First-principles data

Calculations on rock-salt ZnO (biaxially strained by +0.5% in the (001) plane) with GW (G0W0@PBE) yield a calculated band gap of 2.08 eV. As measured, unstrained ZnO (P63mc) has a band gap of 3.3 eV (298 K).